Computed values

Crystal & Symmetry & System & Method & Theoretical electronic band gap [eV] \\
\hline
Ag2GaAlO4 & C2/m & at 10 GPa & HSE06@PBE & 1.9 \\
Sc2InGaS6 & Cm & +2% biaxial strain parallel to (001) & LDA & 1.3 \\
Pb3SiS8 & R-3m & +1.6% biaxial strain parallel to (0001) & r²SCAN+rVV10 & 0.0 \\
Al3PAs2 & I-4m2 & - & GW (G0W0 from PBE) & 2.1 \\